CaGa₂N₂ (R3̄m) by derived from AMSET without the carriers' screening of phonons (r2SCAN's bands fitted to HSE06's, with spin-orbit coupling), and from the phonons' Boltzmann equation (r2SCAN) => maximum p-type thermoelectric figure of merit at 300 K (calculated κL) 0.0099
Ba₂Bi (I4/mmm), (112) surface by r2SCAN+rVV10 => work function Φ 2.48 eV
LiNbF₆ (R3̄) by r2SCAN => total magnetic moment per atom 0.00 Bohr magnetons per atom
Sc2SeS2 (Immm) by derived from HSE06 and from r2SCAN's bands fitted to HSE06's (with spin-orbit coupling) => calculated Eg^SOC 2.08 eV
SrSc₂O₄ (Cmcm) by r2SCAN => D_calc 4.56 g/cm3, formation energy with respect to competing phases 32 meV atom⁻¹, cohesive energy 6.65 eV/atom [lab value: SrSc2O4 (Pnma): density = 4.59 g/cm³]
Ca₃Al₂O₆ (I4/mmm) by r2SCAN => maximum directional lattice thermal conductivity at 300 K from the Boltzmann transport equation with r2SCAN 8.49 W m⁻¹ K⁻¹
Ge₂Se₃ (R3̄m), temperature: 300, grain: 20 by Boltzmann equation in PET-MAD, on a structure that the potential relaxed and DFT didn't => MLIP-predicted mean relative line width of the phonon modes at 300 K from the Peierls-Boltzmann equation 2.26 %, κC/(κP + κC) at 300 K (phonon BTE, ML potential) 4.07 %, four-phonon scattering fraction for heat-carrying phonons at 300 K (BTE, MLIP) 6.9 %, cutoff MFP giving half of the total lattice thermal conductivity at 300 K by the BTE with a machine-learned force field 13.7 nm
CoB (Pnma), wavelength: 633, thickness: 10 by r2SCAN (remark: only rough, in a semimetal) => ωp,mid/ωp,max (principal values) 0.97
Fe3Pd (Fm-3m) by r2SCAN => formation energy from the elements 0.02 eV/atom
hexagonal Pd2Ge (P-62m) by anisotropic Eliashberg theory in PBEsol => Tc obtained by solving the anisotropic Eliashberg equations 0.0 K
Sr₆Nb₂O₁₁ (P1), (001) surface by r2SCAN (remark: may be polar) => E_surf 1.22 J m⁻²
Sc₆Ni₂Si (Immm) by r2SCAN => bulk elastic modulus 82 GPa
Y₂MoO₃(SeO₃)₃ (P1̄), (012̄) surface by r2SCAN+rVV10 => E_surf 0.66 J m⁻²
AuAl (Pnma) by r2SCAN => formation energy from the elements -0.40 eV/atom [lab value: AuAl (phase not stated): formation enthalpy = -18.5 kcal/mol, or -0.401 eV/atom (298 K)]
Tm2Sn2O7 (Fd-3m) by r2SCAN => bulk elastic modulus 194 GPa
antiperovskite Mg₃SbN by r2SCAN => a-axis lattice thermal conductivity at 300 K (r2SCAN, phonon BTE) 8.80 W m⁻¹ K⁻¹, b-axis lattice thermal conductivity at 300 K from the Boltzmann transport equation with r2SCAN 8.80 W m⁻¹ K⁻¹, c-axis lattice thermal conductivity at 300 K from the Boltzmann transport equation with r2SCAN 8.80 W m⁻¹ K⁻¹, mean free path above which phonons carry half of the heat at 300 K (Boltzmann transport, r²SCAN) 22.3 nm, lattice contribution to the thermal conductivity at 300 K (directional average, single isotope per element, r2SCAN + BTE) 9.05 W m⁻¹ K⁻¹, relative weight of four-phonon processes in the scattering of heat-conducting phonons at 300 K (r2SCAN Boltzmann transport) 9.3 %
Mg2ScO3 (Immm) by r2SCAN => minimum over directions of the phonon-limited resistivity ρ at 300 K (r2SCAN, with SOC correction if any) 25.68 μΩ-cm
Zn₂(BO₃)(OH) (P2₁) by r2SCAN => D_calc 3.65 g/cm3, formation energy with respect to competing phases 9 meV atom⁻¹, cohesive energy 4.69 eV/atom
MgBe2Se3 (Cc), temperature: 300, grain: 20, mass of: Mg, mass: 112.4 by Boltzmann equation in r2SCAN, with Mg's mass set to 112.4 => orientationally averaged lattice thermal conductivity κ_lat with boundary scattering in 20 nm grains and the mass of one element changed (r²SCAN-BTE, T = 300 K) 2.21 W m⁻¹ K⁻¹
Li₂Ti₄O₉ (C2/m) by HSE06 (remark: without LO-TO splitting) => ω_max(Γ) 962 cm⁻¹
corundum (Al₂O₃) by Boltzmann equation in r2SCAN => relative coherence contribution to the lattice thermal conductivity at 300 K (BTE, r2SCAN) 1.71 %, ratio of the largest to the smallest principal lattice thermal conductivity at 300 K calculated with r2SCAN 1.1, lattice thermal conductivity along the least conductive direction at 300 K (r2SCAN) 34.67 W m⁻¹ K⁻¹, mean fractional phonon linewidth ⟨Γ/ω⟩ at T = 300 K from r²SCAN 0.7 %, r2SCAN BTE lattice thermal conductivity at 300 K, averaged over x, y and z 35.85 W m⁻¹ K⁻¹ [lab value: thermal conductivity = 30 W/(m K) (sapphire (α), 300 K)]
MgMnGa₄Se₈ (P4̄) by r2SCAN+rVV10 => formation energy from the elements -0.85 eV/atom
CaHgSn (P6₃mc) by r2SCAN+rVV10 => formation energy from the elements -0.63 eV/atom
KNa₃Hf₂O₆ (P6₃/mcm) by HSE06 => calculated lowest direct bandgap 5.34 eV